Simulation summary

PET-OMat-S (machine-learned potential) predicts that the (11$\bar{2}$0) surface plane of Li$_{2}$UN$_{2}$ (P$\bar{3}$m1) (film thickness 6.9 Å) has a surface energy γ of 1.02 J/m2.
PET-OMAD-S (machine-learned potential) gives Hf$_{6}$CN$_{2}$ (P$\bar{3}$1m) a modulus of rigidity (Hill average) of 81.63 GPa, an isotropic Young's modulus in the Voigt–Reuss–Hill (VRH) scheme of 208.2 GPa, a C$_{11}$ of 301.9 GPa, a C$_{12}$ of 77.22 GPa, a C$_{13}$ of 82.40 GPa and a C$_{33}$ of 300.6 GPa.
DFT (PBEsol) gives a (010)-cut slab of YbPd$_{2}$Si (about 10 Å thick, with gold in place of the outermost palladium) a vacuum work function of 4.47 eV.
TASK predicts that a neutral missing Al atom (v$_\text{Al}$) (site 3 of 6) in Al$_{3}$PSb$_{2}$ (P3m1) (supercell of 36 atoms) (remark: doubtful: the moment doesn't fit the electron count, so bands are partly filled on this k-mesh) has a net spin magnetic moment per cell of 0.797 Bohr magnetons and a largest atomic spin magnetic moment of 0.248 Bohr magnetons.
HSE06 hybrid DFT gives CsGeTaS5 (P-1) a formation energy from the elements of -0.98 eV per atom.
GAM predicts that the (110) surface plane of MgTiIrGa (F$\bar{4}$3m) (film thickness 19.7 Å) (remark: doubtful: it includes the strain energy of another functional's geometry) has a surface energy γ of 2.15 J/m2.
DFT (PBEsol) gives the (110) surface of RuPtNi2 (P4/mmm) (9.3 Å film) an average DOS within approximately ±0.2 eV of the Fermi level of 1.311 states/eV per atom.
r²SCAN+SOC gives a Mn dopant on a Sn site (Mn$_\text{Sn}$) in Sr$_{2}$SnO$_{4}$ (P4$_{2}$/ncm) (1 of 4 replaced) a net spin magnetic moment per cell of 3.001 Bohr magnetons, a largest atomic spin magnetic moment of 2.784 Bohr magnetons and a max. abs. orbital moment on a single atom of 0.017 Bohr magnetons.
r²SCAN+D3(BJ) predicts that ordered HfSe$_{0.5}$S$_{0.5}$Te (C2/m) has an avg. distance from S to its 3 NNs of 2.553 Å and an avg. distance from Se to its 3 NNs of 2.665 Å.
HISS gives a two-dimensional crystal of ordered GaSe$_{0.5}$S$_{0.5}$ a theoretical maximum gap around the Fermi energy of 3.379 eV and a theoretical energy of the lowest unoccupied state relative to the highest occupied state of 3.379 eV.
vdW-DF-C09 gives a Mo dopant on a Cd site (Mo$_\text{Cd}$) in CdTe (1 of 16 replaced) (remark: doubtful: it includes the strain energy of another functional's geometry) a substitutional energy of 3.67 eV.
AM05 predicts that a Ge dopant on a Sb site (Ge$_\text{Sb}$) (site 1 of 3) in ordered In$_{0.5}$Al$_{0.5}$P$_{0.25}$Sb$_{0.75}$ (Pm) (1 of 12 replaced) (remark: doubtful: it includes the strain energy of another functional's geometry) has a substitutional energy of 0.41 eV.